wurtzite gallium(III) nitride in P6$_3$mc, germanium substitutional on nitrogen, charge +1, spin 1, about C3v symmetry, nucleus: Ga with 4 N at 1.94 to 1.97 Å, 3.69 Å from the atom with the most spin, mean of 6 alike
functional: r2SCAN on HSE06 geometries
remark: the isotropic part lacks core polarization; in a test radical the isotropic part was over 25% off the all-electron value
⁶⁹Ga isotropic hyperfine coupling: -4.69 MHz
⁶⁹Ga anisotropic hyperfine parameter b (A∥ = a + 2b): 0.26 MHz